At the HSEsol level, the (100) surface of LaHS2 (P21/m) (15.6 Å film) shows a calculated smallest direct gap of 3.594 eV. According to HSE, a neutral Ge vacancy in CaCuPtGe2 (I-4m2) (25-atom cell) has a density of states within about 0.4 eV of the Fermi level of 0.332 states/eV per atom. At the GGA-PBEsol level, the (10-10) surface of Y3CoAl3Sn2 (P-62m) (6.2 Å film) (remark: doubtful) shows a density of states within about 0.2 eV of the Fermi level of 0.755 states/eV per atom. At the HSE level, a neutral Se monovacancy in monoclinic Sr$_4$GeSeI$_2$ (P2/m) (32 atoms per supercell, pure elements as reference) (remark: doubtful: it includes the strain energy of another functional's geometry) shows a defect formation energy of 4.72 eV. According to r²SCAN, Zn-site Ag in rhombohedral GaZnRu$_2$Sc$_4$ (R$\bar{3}$m) (1/4 substitution) has a lattice constant a of 4.613 Å, a lattice constant c of 22.62 Å, a mean distance from the doped site to its 8 nearest neighbours of 2.838 Å and a change in volume per atom of 0.453 %. According to r²SCAN, hexagonal Co$_3$FeSc$_2$ (P6$_3$/mmc) has a density of states within about 0.4 eV of the Fermi level of 0.792 states/eV per atom, a spin polarisation near the Fermi level of -45.06 % and a largest spin moment on one atom of 2.745 μB. At the MS-B86bl level, the orthorhombic ZnAg$_2$F$_5$ (001) surface (Cmcm) (film thickness 15.9 Å) shows a work function of 6.55 eV. At the r²SCAN level, the orthorhombic RuTa (110) surface (Cmmm) (film thickness 9.0 Å) shows a surface energy of 2.21 J/m2. According to mBEEF, the monoclinic SnZrS$_4$ (100) surface (P2$_1$) (film thickness 18.7 Å) has an ionization energy of 7.02 eV. According to PET-OMat-S (machine-learned potential), orthorhombic Co$_{10}$VTa$_5$ (Immm) has a shear modulus (Hill average) of 73.29 GPa, a Young's modulus (Hill average) of 198.3 GPa, a highest zone-centre vibration of the computed cell of 275.6 cm⁻¹, an energy of mixing from V3Co5 and Ta3Co5 in the Cmmm structure of -12.92 meV/atom, a Poisson's ratio (Hill average) of 0.353 and a longitudinal speed of sound in a polycrystal of 5.097 km/s. According to DFT-LDA, cubic ordered Sr$_{0.75}$Ca$_{0.25}$O (Pm$\bar{3}$m) has a shear modulus (Hill average) of 67.56 GPa, a Young's modulus (Hill average) of 167.8 GPa, an elastic constant C11 of 217.7 GPa, an elastic constant C12 of 53.95 GPa, an elastic constant C44 of 59.42 GPa and a Poisson's ratio (Hill average) of 0.242. At the HSE03 level, a neutral Ga monovacancy (site 2 of 4) in rhombohedral ordered In$_{0.375}$Ga$_{0.5}$Al$_{0.125}$N (R3m) (48-atom supercell) shows a calculated widest gap near the Fermi level of 0.230 eV, a calculated gap between filled and empty levels of 0.230 eV, a net spin moment of the cell of 3 μB and a largest spin moment on one atom of 0.641 μB. At the HISS level, Sr-site Y (9-fold site) in tetragonal FeCuSr$_2$O$_3$S (P4/nmm) (x_Y = 25%) shows a net spin moment of the cell of 9 μB and a largest spin moment on one atom of 3.954 μB. At the MACE-MPA-0 (machine-learned potential) level, a neutral Nb vacancy (next to 6 Nb, 5 Si and 4 Ti) in Ti5Nb5Si6 (Cm) (48-atom cell, from the pure elements) shows a defect formation energy of 3.23 eV. At the PET-OMAD-S (machine-learned potential) level, Te-site Cl in trigonal SnPb$_2$Se$_2$Te (P$\bar{3}$m1) (1/4 substitution) shows a substitution energy of -0.75 eV. At the GGA-PBEsol level, Re-site Ta (site 1 of 2) in orthorhombic MoRe$_3$O$_{12}$ (Pmmm) (1/6 substitution) (remark: doubtful: two programs disagree under PBEsol) shows a substitution energy of -3.68 eV. According to r²SCAN, orthorhombic VBa$_3$O$_6$ (Cmc2$_1$) has a largest spin moment on one atom of 0.514 μB. At the GFN1-xTB (tight binding) level, a neutral C interstitial in Si4CGe3 (C2) (64-atom cell) shows a calculated widest gap near the Fermi level of 0.341 eV and a calculated gap between filled and empty levels of 0.341 eV. According to HSEsol, triclinic MgGeF$_4$ (P1) has a calculated smallest direct gap of 5.751 eV. At the SevenNet-0 (machine-learned potential) level, Cs2SnHg2Te4 (C2/m) (remark: without LO-TO splitting) shows a top optical phonon of 115 cm-1. At the r²SCAN level, Ge substituting for Al in BaMgPdAl (R3m) (1 in 8) shows a substitution energy of -0.51 eV. According to GGA-PBEsol, the orthorhombic In$_5$AgLa$_6$ (100) surface (Cmmm) (film thickness 8.2 Å) has a density of states within about 0.2 eV of the Fermi level of 1.285 states/eV per atom. At the vdW-DF-cx level, orthorhombic CoZrMg (Cmcm) shows a calculated band gap of 0.00 eV. At the SevenNet-l3i5 (machine-learned potential) level, In-site Ga (site 2 of 3) in hexagonal In$_2$Pt$_3$ (P6$_3$/mmc) (1/16 substitution) shows a substitution energy of -0.23 eV. According to r²SCAN, orthorhombic Sr$_3$Ba$_{12}$PTe$_{14}$ (Fmm2) (remark: doubtful: the cells may be in different spin or electronic states, so their differences needn't come from the stated change) has a calculated widest gap near the Fermi level of 1.759 eV. According to SevenNet-0 (machine-learned potential), Pt-site Co in moncheite (PtTe$_2$) (1/9 substitution) has a substitution energy of 0.51 eV. According to r²SCAN, tetragonal PtCaSiGe$_2$ (I4mm) has an energy of formation of -0.61 eV/atom. According to DFT-LDA, tetragonal GaZnZr$_4$ (P4/mcc) has a density of states within about 0.4 eV of the Fermi level of 1.174 states/eV per atom. At the HSEsol level, a neutral F monovacancy in trigonal BiCs$_2$F$_6$ (P$\bar{3}$m1) (27-atom supercell) (remark: doubtful: the average over energy may be far from the value at the Fermi level itself, and can even change the other way) shows a density of states within about 0.4 eV of the Fermi level of 0.019 states/eV per atom. According to r2SCAN+SOC, neutral antisite Zr on the Cu sublattice in cubic CuZr$_2$Te$_4$ (Fd$\bar{3}$m) (28 atoms per supercell, pure elements as reference) (remark: doubtful: it includes the strain energy of another functional's geometry) has a defect formation energy of 0.89 eV. At the HSE level, the triclinic Cu$_2$Au$_{13}$ (110) surface (P$\bar{1}$) (film thickness 7.9 Å) shows a work function of 4.86 eV. At the PBEsol+DMFT level, S-site Co (site 1 of 3) in monoclinic ZrS$_3$ (P2$_1$/m) (1/24 substitution) shows a largest lasting moment of a d shell in the paramagnet of 1.703 μB and a largest instantaneous moment of a d shell of 1.964 μB.